Calculated properties

r2SCAN meta-GGA gives strontium zincate (Cmcm, orthorhombic) (in the unit cell of BaZnO2) a frequency of the lowest Γ-point optical mode (negative values denote imaginary frequencies) of 26.45 cm⁻¹, a ⟨ε_∞⟩ of 3.930 and a n_∞ (orientational average) of 1.982.
DFT (PBEsol) gives TiGeSi2O8 (Immm, orthorhombic) (under biaxial strain of +1.6% in the (001) plane) a frequency of the lowest Γ-point optical mode (negative values denote imaginary frequencies) of 115.1 cm⁻¹, a ⟨ε_∞⟩ of 4.901 and a n_∞ (orientational average) of 2.214.
HSE06 hybrid DFT gives BaPt2Zn3 (P6/mmm) a frequency of the lowest Γ-point optical mode (negative values denote imaginary frequencies) of 67.32 cm⁻¹.
PET-OMat-S (machine-learned potential) gives Hf3Zn2Ga (P4/mmm) a frequency of the lowest Γ-point optical mode (negative values denote imaginary frequencies) of 66.10 cm⁻¹.
DFT (PBEsol) gives the francium gold copper selenide FrAu2CuSe2 (C2/m, monoclinic) a frequency of the lowest Γ-point optical mode (negative values denote imaginary frequencies) of 34.23 cm⁻¹, a ⟨ε_∞⟩ of 6.421 and a n_∞ (orientational average) of 2.534.
r2SCAN meta-GGA gives Al3GaSb2Bi2 (Fmm2) (-3% uniaxial strain along [010]) a frequency of the lowest Γ-point optical mode (negative values denote imaginary frequencies) of 52.82 cm⁻¹.
PET-OMat-S (machine-learned potential) gives Zr4Nb3 (I4/mmm) (on the lattice of Ta4Nb3) a frequency of the lowest Γ-point optical mode (negative values denote imaginary frequencies) of 47.52 cm⁻¹.
HSE06 hybrid DFT predicts that Rb4SSe (P4/mmm) (+0.5% biaxial strain in the (001) plane) has a frequency of the lowest Γ-point optical mode (negative values denote imaginary frequencies) of 45.18 cm⁻¹.
Stillinger-Weber (force field) predicts that Hg4SSeTe2 (I-42m, tetragonal) (-1.2% [110] uniaxial strain) has a frequency of the lowest Γ-point optical mode (negative values denote imaginary frequencies) of 56.99 cm⁻¹.
PBEsol+D3(BJ) gives cadmium indium telluride (I4/m, tetragonal) a frequency of the lowest Γ-point optical mode (negative values denote imaginary frequencies) of 36.12 cm⁻¹.
HSE06 hybrid DFT gives intermetallic Zr5Ni3 (P4/mmm, tetragonal) a frequency of the lowest Γ-point optical mode (negative values denote imaginary frequencies) of 23.97 cm⁻¹.
DFT (PBEsol) gives Rb3Br2Cl (Cmcm, orthorhombic) a frequency of the lowest Γ-point optical mode (negative values denote imaginary frequencies) of 45.81 cm⁻¹, a ⟨ε_∞⟩ of 2.533 and a n_∞ (orientational average) of 1.591.